DFT results

PET-OMat-S (machine-learned potential) run on orthorhombic Ni3Co3Cr2S8 in F222 finished: formation energy = -0.54 eV/atom